Formula & Space group & Case & Theory & Result \\
\hline
MnNi2As & P4/mmm & -0.8% biaxial strain in the (001) plane & MS-B86bl & calculated E_gap 0.00 eV \\
Pt2Nb & Immm, No. 71 & - & PBEsol+DMFT & largest local d moment surviving at long times in the paramagnet 0.088 Bohr magnetons; max. instantaneous d moment 1.721 Bohr magnetons; ratio of the quasiparticle effective mass to the band mass 1.060 \\